Calculations on Ga2Al4N5As [P3m1] with PET-OMat-S (machine-learned potential) yield an elastic constant C44 of 57.20 GPa, a Poisson's ratio (Hill average) of 0.314, a longitudinal speed of sound in a polycrystal of 7.152 km/s, a transverse speed of sound in a polycrystal of 3.723 km/s and an elastic Debye temperature of 535.1 K.

Calculations on ordered GeS0.25Se0.25Te0.5 [P4/mmm] with SevenNet-l3i5 (machine-learned potential) yield a shear modulus (Hill average) of 31.83 GPa, a Young's modulus (Hill average) of 79.56 GPa, an elastic constant C11 of 95.39 GPa, an elastic constant C12 of 53.30 GPa, an elastic constant C13 of 11.43 GPa and an elastic constant C33 of 134.1 GPa.

With r2SCAN, we obtain for CeCuO3 [R-3c] a calculated band gap of 0.0 eV.

With rSCAN, we obtain for CoPtAs [F-43m] (remark: doubtful: it includes the strain energy of another functional's geometry) a formation energy of 0.0 eV/atom.